When RuMoVTa (P4mm, #99) is calculated with LDA, the density of states within about 0.2 eV of the Fermi level is 0.484 states/eV per atom and the mean Fermi velocity is 3.755 10⁵ m/s. When AuPtBa$_2$ (Amm2, #38) (lattice fixed to that of Ca$_2$PtAu) is calculated with r²SCAN, the density of states within about 0.2 eV of the Fermi level is 0.484 states/eV per atom and the mean Fermi velocity is 6.011 10⁵ m/s. When NiB (I4$_1$/amd, #141) is calculated with SCAN, the density of states within about 0.2 eV of the Fermi level is 0.555 states/eV per atom and the energy relative to the Cmcm structure is 16.92 meV/atom. When Pd$_3$NbMg$_2$ (P4/mmm, #123) (under biaxial strain of +1% in the (100) plane) is calculated with r²SCAN, the density of states within about 0.2 eV of the Fermi level is 0.396 states/eV per atom, the energy relative to the unstrained cell is 2.495 meV/atom and the mean in-plane stress, positive in tension is 2.373 GPa. We ran LDA on Au$_5$Y (F$\bar{4}$3m, #216) and found that its density of states within about 0.2 eV of the Fermi level is 0.498 states/eV per atom. When YRhC2 (Amm2) (+2% uniaxial strain along [010], other dimensions held) is calculated with OFR2, the density of states within about 0.2 eV of the Fermi level is 0.197 states/eV per atom, the energy relative to the unstrained cell is 5.384 meV/atom and the uniaxial stress, positive in tension is 6.899 GPa. When TiGe$_2$ (I4/mmm, #139) (lattice fixed to that of MoGe$_2$) is calculated with rMS-RPBEl, the density of states within about 0.2 eV of the Fermi level is 0.837 states/eV per atom and the mean Fermi velocity is 4.517 10⁵ m/s. When ReCsCl$_6$ (R$\bar{3}$, #148) is calculated with rev-vdW-DF2, the density of states within about 0.2 eV of the Fermi level is 0.638 states/eV per atom, the spin polarisation near the Fermi level is 99.99 % and the largest spin moment on one atom is 1.522 μB. When Cu$_2$Ni$_6$C (Fm$\bar{3}$m, #225) is calculated with HSE, the density of states within about 0.2 eV of the Fermi level is 0.321 states/eV per atom. When CuAu$_2$SbSe$_4$ (I$\bar{4}$2m, #121) is calculated with r²SCAN, the density of states within about 0.2 eV of the Fermi level is 0.428 states/eV per atom. When PdPt (I4$_1$/amd, #141) is calculated with GGA-PBEsol, the density of states within about 0.2 eV of the Fermi level is 1.912 states/eV per atom, the mean Fermi velocity is 2.904 10⁵ m/s, the Drude plasma energy (mean over directions) is 6.602 eV, the Drude plasma energy (in the basal plane) is 6.932 eV, the Drude plasma energy (along c) is 5.888 eV and the resistivity times mean free path, ρλ (mean over directions) is 4.438 10⁻¹⁶ Ω m². We ran GGA-PBEsol on LiMgLaPd2 (I-4m2) (-0.8% uniaxial strain along [100]) and found that its density of states within about 0.2 eV of the Fermi level is 0.485 states/eV per atom, its energy relative to the unstrained cell is 0.243 meV/atom and its uniaxial stress, positive in tension is -0.461 GPa. When IrHf (P4/mmm, #123) is calculated with HSEsol, the density of states within about 0.2 eV of the Fermi level is 0.555 states/eV per atom and the mean Fermi velocity is 6.146 10⁵ m/s. When TaNi6Tl (P4/mmm) is calculated with BEEF-vdW, the density of states within about 0.2 eV of the Fermi level is 0.199 states/eV per atom. When CuNiLaSi$_2$ (I$\bar{4}$m2, #119) is calculated with WC, the density of states within about 0.2 eV of the Fermi level is 0.447 states/eV per atom. We ran vdW-DF-C09 on trigonal BaSi$_2$ (P$\bar{3}$m1, #164) and found that its density of states within about 0.2 eV of the Fermi level is 0.325 states/eV per atom and its mean Fermi velocity is 5.831 10⁵ m/s. We ran HSE on SnAuBa (P6$_3$/mmc, #194) and found that its density of states within about 0.2 eV of the Fermi level is 0.840 states/eV per atom, its shear modulus (Hill average) is 10.47 GPa, its Young's modulus (Hill average) is 29.05 GPa, its elastic constant C11 is 72.43 GPa, its elastic constant C12 is 63.65 GPa and its elastic constant C13 is 24.33 GPa. We ran optB88-vdW+U on rhombohedral V$_2$O$_3$ (under biaxial strain of -2% in the (10$\bar{1}$0) plane) and found that its density of states within about 0.2 eV of the Fermi level is 0.180 states/eV per atom, its spin polarisation near the Fermi level is 100 % and its largest spin moment on one atom is 1.924 μB. When unstrained V2O3 (R-3c) is measured, the ordered moment is 1.2 μB (for V). When LaCo2Al (R-3m) is calculated with r²SCAN, the density of states within about 0.2 eV of the Fermi level is 0.591 states/eV per atom, the mean Fermi velocity is 3.788 10⁵ m/s, the spin polarisation near the Fermi level is -6.17 % and the largest spin moment on one atom is 1.634 μB. When CuTiZr (P4/mmm, #123) is calculated with HSE, the density of states within about 0.2 eV of the Fermi level is 0.386 states/eV per atom, the shear modulus (Hill average) is 56.71 GPa, the Young's modulus (Hill average) is 146.7 GPa, the elastic constant C11 is 200.2 GPa, the elastic constant C12 is 59.84 GPa and the elastic constant C13 is 95.87 GPa. We ran MS-PBEl on RhRuHf$_2$ (Fm$\bar{3}$m, #225) and found that its density of states within about 0.2 eV of the Fermi level is 0.755 states/eV per atom. We ran WC on Cu$_3$Cr (Pm$\bar{3}$m, #221) (remark: not the ground state) and found that its density of states within about 0.2 eV of the Fermi level is 0.528 states/eV per atom, its mean Fermi velocity is 4.475 10⁵ m/s, its spin polarisation near the Fermi level is -8.03 % and its largest spin moment on one atom is 3.450 μB. We ran r2SCAN+rVV10+SOC on Re$_3$Ta (P4/nmm, #129) and found that its density of states within about 0.2 eV of the Fermi level is 0.709 states/eV per atom. When Ba$_2$P (I4/mmm, #139) is calculated with HSE, the density of states within about 0.2 eV of the Fermi level is 0.388 states/eV per atom, the shear modulus (Hill average) is 16.44 GPa, the Young's modulus (Hill average) is 41.00 GPa, the elastic constant C11 is 47.85 GPa, the elastic constant C12 is 3.67 GPa and the elastic constant C13 is 19.37 GPa. We ran mBEEF on SnMgZr$_4$ (I422, #97) and found that its density of states within about 0.2 eV of the Fermi level is 0.986 states/eV per atom. When Ga$_2$W (Cmcm, #63) (lattice fixed to that of WAl$_2$) is calculated with r²SCAN, the density of states within about 0.2 eV of the Fermi level is 0.221 states/eV per atom. When CoMo (Pmma, #51) is calculated with r²SCAN, the density of states within about 0.2 eV of the Fermi level is 0.855 states/eV per atom and the mean Fermi velocity is 4.076 10⁵ m/s. When SnSeTe (P$\bar{3}$m1, #164) (lattice fixed to that of PtSeTe) is calculated with HSE, the density of states within about 0.2 eV of the Fermi level is 0.287 states/eV per atom. When ZnZr$_2$N (P6$_3$/mmc, #194) is calculated with revTPSS, the density of states within about 0.2 eV of the Fermi level is 0.467 states/eV per atom. When InY$_3$O (Pm$\bar{3}$m, #221) is calculated with optB86b-vdW, the density of states within about 0.2 eV of the Fermi level is 0.574 states/eV per atom. When GaIrMgSr (R3m, #160) is calculated with r2SCAN-L, the density of states within about 0.2 eV of the Fermi level is 0.584 states/eV per atom. When Nb3TiRh2 (P4mm) (on the lattice of Hf3TiRh2) is calculated with MS-B86bl, the density of states within about 0.2 eV of the Fermi level is 1.161 states/eV per atom.